Compound & Space group & Case & Theory & Remark & Result \\
\hline
Y$_{2}$RhSi & #38 & - & PBEsol+DMFT & - & largest paramagnetic-state d-shell local moment at long times 0.036 μ_B; highest instantaneous on-site magnetic moment of the d electrons 1.181 μ_B; quasiparticle mass enhancement 1.022 \\
ZrPtCoZn & #119 & - & DFT-r2SCAN & - & lowest zone-centre optic mode frequency (negative when imaginary) 139.0 cm^-1 \\
rock salt strontia & - & at 12 GPa & DFT-r2SCAN & doubtful & hole effective mass (harmonic mean over directions) 0.993 m_0 \\
InGa$_{2}$B$_{2}$P$_{5}$ & #160 & at 1.5 GPa & HSE12s+SOC & - & calculated lowest direct bandgap 0.966 eV \\
ordered MgS$_{0.2}$Se$_{0.2}$Te$_{0.6}$ & #160 & +1.6% uniaxial strain along [0001] & DFT-r2SCAN & - & low-frequency dielectric constant 7 \\
Ag$_{2}$SrO$_{2}$ & #15 & - & OFR2 & doubtful & hole effective mass (harmonic mean over directions) 0.516 m_0 \\
BaNiRhP2 & I-4m2 & - & DFT-r2SCAN & - & heat of formation -1.0 eV/atom \\
Ti4TaRu3Al2 & P4mm & - & DFT-r2SCAN & - & heat of formation -0.5 eV/atom \\
LiSnAs & #156 & - & DFT (LDA) & - & cell volume per atom 22 Å3/atom \\
Al$_{4}$GeHfO$_{10}$ & #38 & - & SevenNet-0+D3(BJ) (machine-learned potential) & - & heat of formation -2.9 eV/atom \\
4H-gold & #194 & started as P63/mmc & HISS+SOC & doubtful & mean carrier speed at the Fermi energy 14.82 10⁵ m/s \\
ordered PbGe$_{0.5}$Sn$_{0.5}$ & #166 & - & rev-vdW-DF2 & - & cell volume per atom 37 Å3/atom \\
AgPtNiZn & #119 & on the lattice of MgPtNiZn & DFT-HSE06 & - & magnetization M 0.2 Bohr magnetons per atom \\
Cd3Hg3SeTe5 & Pmm2 & - & DFT-r2SCAN & - & lowest zone-centre optic mode frequency (negative when imaginary) 13.63 cm^-1; direction-averaged lattice contribution to the thermal conductivity at room temperature 0.779 W m⁻¹ K⁻¹; mean κ$_{lat}$ of the monoisotopic crystal at room temperature 0.781 W m⁻¹ K⁻¹ \\
In2Al3PAs4 & I-4m2 & - & DFT (LDA) & - & cell volume per atom 24 Å3/atom \\
RbZnAlBr$_{6}$ & #149 & - & DFT-HSE06 & - & calculated lowest direct bandgap 4.686 eV; polycrystalline shear modulus in the Voigt-Reuss-Hill approximation 7.20 GPa; modulus of elasticity (Hill average) 18.86 GPa; stiffness matrix element C11 38.10 GPa; stiffness matrix element C12 16.82 GPa; stiffness matrix element C13 8.97 GPa \\